How well do first-principles methods describe Rb2KMnF6 (I4/mmm)?

### Lattice constant c
| source | value | notes |
|---|---|---|
| PBE+U | 9.34 Å | calculated |
| measured | 9.16 Å | tetragonal distorted elpasolite |

### Lattice constant a
| source | value | notes |
|---|---|---|
| PBE+U | 6.29 Å | calculated |
| measured | 6.101 Å | tetragonal distorted elpasolite |